First-principles data

formula; symmetry; case; theory; result
BeSiAsP; Cc; -; AMSET without the carriers' screening of phonons (r2SCAN's bands fitted to HSE06's, with spin-orbit coupling); "electron mobility at 900 K (AMSET) 115 cm² V⁻¹ s⁻¹; (S²σ)_max (n-type, T = 900 K, AMSET) 64.0 μW/(cm K²); thermoelectric power from AMSET for 10¹⁹ electrons/cm³ at 900 K -441 μV/K; ZT at optimal n-type doping (T = 900 K, assumed κ_L) 2.24; electron drift mobility along the second-best axis at T = 900 K from AMSET 110 cm² V⁻¹ s⁻¹; 1/τ_POP (electrons, pure crystal, 900 K) 28.4 per ps"
V6Ni16Si7; Fm-3m; -; r²SCAN; "mass density 7.20 g/cc; formation energy with respect to competing phases -19 meV/atom; E_coh 5.16 eV per atom; N(E_F) 0.64 per eV per atom"
Ba2AgInO4; P4/mbm; -; r²SCAN; "mass density 6.28 g/cc; formation energy with respect to competing phases 14 meV/atom; E_coh 4.65 eV per atom"
TaNbB; Cmcm; (021) slab; r2SCAN+rVV10; γ_surf 3.4 J/m^2
Li2Sr2Nb3O10; I4/mmm; -; r2SCAN+rVV10; "spectral width of the transparent region above the lowest plasmon frequency 2.46 eV; bandwidth of hyperbolic dispersion 0.60 eV; CIELAB chroma C*_ab 11; CIELAB lightness 35; color coordinate a* -3; yellowness (b*) -10"
ScNbGaC; P-6m2; -; r2SCAN with the coupling to phonons; γ (r2SCAN) 3.28 mJ/(mol K²)
magnesium telluride; F-43m; -; G0W0 from r2SCAN (with r2SCAN's spin-orbit coupling added); "theoretical smallest direct gap from G0W0 with spin-orbit coupling 3.93 eV; theoretical energy of the minimum direct gap above E_g in G₀W₀ with SO coupling 0.00 eV"
NiIr3Si2; P-4m2; (112) slab, non-spin-polarized; r²SCAN; γ_surf 2.2 J/m^2
MnCoGa; P3m1; -; r²SCAN; "α_V/3 at 300 K (r2SCAN, full QHA) 15.8 10⁻⁶/K; r²SCAN fraction of the positive part of CTE(300 K) compensated by modes with γ_i < 0 0.00 %"
Sr4Cu3Si; P-6m2; -; r2SCAN+rVV10; magnetization M 0.0 μB per atom
Li3Mn3Ti2O10; P-1; -; r2SCAN+U; bulk modulus K 109 GPa
Y2Ni2Sn; Immm; -; r2SCAN, from the Fermi surface; mean plasma energy ħω_p 3.61 eV